Calculations on an In atom (bonded to 5 O at 2.05 to 2.35 Å) in a-InGaZnO4 (cooling rate 3 K/ps) (quenched, defect-free, sample ID 5) with LAK on r²SCAN geometries (remark: such values missed their lab check, which had only other elements; a learned potential made the glass) yield a C_Q (e²qQ/h) of ¹¹⁵In of -294 MHz. Calculations on polar orthorhombic (Pca21) Hf0.5Zr0.5O2 with Ti on 6.25% of the cation sites ((111) film at -1% biaxial strain, one quasi-random Hf15Zr15Ti2O64 cell, uniform polarization reversal with the polar and spacer layers swapping roles) with r2SCAN meta-GGA (remark: the same calculation in r2SCAN+rVV10 missed its lab check; another path to the same state is lower; real films switch at far lower fields) yield an ideal coercive field from the steepest point of the switching energy profile, forward of 8.9 MV/cm and an E_c (intrinsic, max. path slope, backward) of 8.6 MV/cm. Calculations on Ti diffusion in bulk bcc Mo with DFT (PBEsol) (remark: the same calculation in r2SCAN missed its lab check) yield an activation energy for migration of the Ti–vacancy pair on Mo sites of 1.40 eV. With a collision-limit estimate on PBE0-D3(BJ), we obtain for the gas-phase reaction NiMe2(cod) → NiMe(cod) + Me (cod: 1,5-cyclooctadiene) (remark: not checked against measurements) a log10 of an upper bound on the high-pressure rate constant in s⁻¹ at 200 °C of 1.3, a log10 of an upper bound on the high-pressure rate constant in s⁻¹ at 300 °C of 4.4 and a log10 of an upper bound on the high-pressure rate constant in s⁻¹ at 400 °C of 6.6. Calculations on an N atom (in C6H16NSi; bonded to 2 C and Si, and to Si of the surface) of reacted SiH3(NiPr2) (split into C6H16NSi (on Si) and H (on Si)) on clean Si(100)-p(2×2) with buckled dimers (surface coverage 0.85 nm⁻²) with r²SCAN on r²SCAN+rVV10 geometries (remark: other products may be lower) yield a Bader effective charge of nitrogen in the ground state of -1.55 e, an atoms-in-molecules (AIM) charge on N with the core vacancy present and its charge counted of -1.36 e and a screening electrons gained by the adsorbate with the core hole (Bader count, which overstates charge transfer) of 0.42. Calculations on the gas-phase ion-pair formation e⁻ + Cu(OEt) → Cu⁻ + OEt⁺ (rearranged) + e⁻ with B2GP-PLYP-D3(BJ)//ωB97X-D3(BJ) (remark: not checked against measurements) yield a 0 K thermochemical threshold energy of 7.76 eV. Calculations on LaNiSn2 in Cmcm (r2SCAN structure, axes a < c < b) with r2SCAN meta-GGA yield a ⟨v_F⟩ of 5.93 ×10⁵ m/s. With HSE06 on r²SCAN+rVV10 geometries, we obtain for a free-standing (100) slab of antipolar orthorhombic (Pbca) HfO2 with 6 cation layers (indexed with a = 10.0 Å, b = 5.2 Å, c = 5.0 Å, (1×2) surface cell, unpassivated) (remark: not checked against measurements; the k-mesh can miss a band edge) a mean IE of the two faces of 8.16 eV, a depth of the conduction band minimum below the vacuum level, averaged over both faces of 2.78 eV and a calculated VBM–CBM gap (counting any surface states) of 5.4 eV. Calculations on CH2N(a) → HCN(a) + H(a) on RhAl(110)-Al/Rh with RPBE//rev-vdW-DF2 yield an activation energy from the adsorbed reactant of 1.09 eV. Calculations on the gas-phase dissociation AlClBr2 → AlBr2 + Cl with PBE0-D3(BJ)//ωB97X-D3(BJ) (remark: not checked against measurements) yield a BDE(0 K) of 4.74 eV. Calculations on Heusler Cu2ScAl (Fuchs–Sondheimer p = 0, no grain-boundary scattering, averaged over orientations) with RPBE + a Boltzmann size-effect model (remark: not checked against measurements; its bulk resistivity comes from a calculation that missed its lab check) yield a ρ_film (5 nm, 295 K) of 27.9 uOhm cm, a ρ_film (10 nm, 295 K) of 21.4 uOhm cm, a ρ_film (20 nm, 295 K) of 18.0 uOhm cm and a ρ_film (50 nm, 295 K) of 16.0 uOhm cm. With r²SCAN+rVV10//rev-vdW-DF2, we obtain for I* on W(110) (remark: the same calculation in rev-vdW-DF2 missed its lab check on binding energies) an adsorption Gibbs free energy ΔG_ads(T, p) at T = 200 °C and p = 10 Pa, harmonic approximation of -2.84 eV, an adsorption Gibbs free energy ΔG_ads(T, p) at T = 300 °C and p = 10 Pa, harmonic approximation of -2.63 eV and an adsorption Gibbs free energy ΔG_ads(T, p) at T = 400 °C and p = 10 Pa, harmonic approximation of -2.43 eV.